DFT results

Formula	System	Functional	Remark	Result
[Hg(C2HO4)(H2O)5]⁺(aq) ⇌ [Hg(C2O4)(H2O)3](aq) + 2 H2O + H⁺(aq)	ligand, in any protonation state: oxalate	ωB97M-V/SMD//B3LYP-D4 with 12 explicit outer waters	this method missed its lab check; the method's mean absolute error on like measurements is 1.6 log units	pKa value at 25 °C -0.4; standard molar Gibbs energy of reaction at 25 °C -2.4 kJ/mol
H_i in a-In-Ga-Zn-O (In:Ga:Zn = 1:2:1)	sample #8 (171 atoms), Fermi level at the CBM, relative to ½H2	DD-PBE0	a learned potential made the glass; the activation energy is too high, to judge by measurements	formation plus migration energy for long-range diffusion, from the lowest-energy site, charge state +1 0.86 eV
N adatom on Pt(111)	nitrogen overlayer of 10.6 atoms/nm² (5 per cell), most loosely bound atom at its most stable binding site, others left adsorbed	rev-vdW-DF2	metastable, as a structure with two adatoms bonded lies lower	maximal host-lattice displacement u_max produced jointly by all N atoms in the cell 0.48 Å; E_strain of the host lattice (whole cell, due to all N atoms) 0.60 eV
elementary step CH3CH(CH2)O* → CH3CHCH2* + O* at the Si/Ti-terminated (0001) surface of Ti5Si3	-	harmonic transition-state theory on r²SCAN+rVV10//rev-vdW-DF2	the same calculation in rev-vdW-DF2 missed its lab check on barriers; run without spin, with rev-vdW-DF2's change with spin added; the program warned about an electronic state; an adsorbed atom has sunk below the surface; no saddle, as the path falls straight to the products	log10 of the reverse rate coefficient in s⁻¹ per surface site at 300 °C, for unit coverages of the reacting species -10.6